Compound & Symmetry & Method & Heat of formation [eV atom⁻¹] \\
\hline
potassium bismuth sulfide & R3m & HSE & -0.79 \\
Na2AuCoO4 & Pm & r²SCAN & -1.16 \\